{"formula": "Hf2Pd2Ga3", "sg": "C2/m, no. 12", "xc": "DFT-r2SCAN", "E_form [eV atom⁻¹]": -0.61}
{"formula": "MoPt12Zn3", "sg": "P4/mmm", "xc": "DFT-r2SCAN", "worst-axis resistivity scaling figure of merit ρ0 × λ [×10⁻¹⁶ Ω m²]": 23.6, "degree of spin polarization of the current [%]": 2}
{"formula": "VCoNiZn", "sg": "P4mm, no. 99", "xc": "DFT-r2SCAN", "magnetic moment per atom [μ_B/atom]": 0.53}
{"formula": "Ba(OH)2·3H2O", "sg": "Pnma", "xc": "r2SCAN+rVV10", "bulk/shear modulus ratio": 2.22, "longitudinal speed of sound [km/s]": 4.48, "vt [km/s]": 2.37, "average sound speed v_avg [km/s]": 2.65, "Debye temp. [K]": 382, "amorphous limit of the lattice thermal conductivity [W/m·K]": 1.2}
{"formula": "HfZrPt", "sg": "Fmmm, no. 69", "xc": "DFT-r2SCAN", "Hf 5d PDOS at EF (states/eV/Hf atom)": 0.95, "Zr 4d PDOS at EF (states/eV/Zr atom)": 1.04, "Pt 5d PDOS at EF (states/eV/Pt atom)": 0.17}
{"formula": "YTiSn", "sg": "P4/nmm, no. 129", "xc": "DFT-r2SCAN", "worst-axis resistivity scaling figure of merit ρ0 × λ [×10⁻¹⁶ Ω m²]": 67.8, "degree of spin polarization of the current [%]": -22}
{"formula": "TlInICl", "sg": "R3m, no. 160", "xc": "r2SCAN+rVV10", "principal component of the electric field gradient at the iodine site [×10²¹ V/m²]": 5.57, "asymmetry parameter of the electric field gradient at I": 0.00, "magnitude of e²qQ/h at the I site [MHz]": 92.6, "highest-frequency I NQR line [MHz]": 27.8, "principal component of the electric field gradient at the chlorine site [×10²¹ V/m²]": -0.128, "asymmetry parameter of the electric field gradient at Cl": 0.00}
{"formula": "La2Pd3AlSn4", "sg": "P-4m2, no. 115", "xc": "DFT-r2SCAN", "worst-axis resistivity scaling figure of merit ρ0 × λ [×10⁻¹⁶ Ω m²]": 34.6}